Computed values

At the DFT (r2SCAN) level, rhombohedral Pd3Se2 (space group R32) (at 7.5 GPa) shows a density of states N(E) averaged over approximately EF ± 0.2 eV of 0.338 states/eV per atom.
According to DFT (r2SCAN), hexagonal AlCo6P4 (space group P-6m2) has a phonon-induced electrical resistivity parallel to the basal plane at 300 K of 118.3 μΩ·cm, a c-axis ρe-ph at 300 K of 61.35 μΩ·cm, an EPC constant λ of 0.473 and an electron mean free path at 300 K of 2.276 nm.
At the PET-OMAD-S (machine-learned potential) level, rhombohedral CsBr (space group R3m) shows an average volume per atom of 46.1 Å3/atom.
According to DFT (r2SCAN), trigonal TiPt2Se6 (space group P-3m1) has a computed band gap of 0.00 eV.
At the DFT (LDA) level, AlLa2 (space group P4/mmm) (remark: doubtful: it includes the strain energy of another functional's geometry) shows a formation enthalpy of -0.19 eV atom⁻¹.
According to r²SCANh+SOC, In4GaP3Sb2 (space group R3m) has a computed lowest direct bandgap of 0.283 eV.
According to TASK, Cu2C (space group Fm-3m) has a density of states N(E) averaged over approximately EF ± 0.2 eV of 0.453 states/eV per atom and a mean magnitude of the group velocity on the Fermi surface of 7.390 10⁵ m/s.
According to DFT (r2SCAN), tetragonal Pt5Cu (space group P4/mmm) has a density of states N(E) averaged over approximately EF ± 0.2 eV of 1.403 states/eV per atom, a direction-averaged Drude plasma frequency of 6.823 eV, an ab-plane unscreened plasma frequency of 7.254 eV, an intraband plasma energy for polarisation parallel to the c axis of 5.867 eV, an orientationally averaged ρλ figure of merit of 5.284 10⁻¹⁶ Ω m² and a resistivity–mean free path product in the basal plane of 4.659 10⁻¹⁶ Ω m².